DFT results

* LiMn2O4 (space group Imma), element: Li: PBEsol+U+V (each end's U and V by linear response) mean voltage for removing all the Li, by PBEsol+U+V 4.38 V